- a (110) superlattice of perovskite CaTiO3 and CaHfO3, 1 and 1 cation planes in turn, stress-free: r2SCAN+rVV10 (remark: not checked against measurements) total energy relative to the perovskite end members (0.5 CaTiO3 + 0.5 CaHfO3) 80.9 meV per formula unit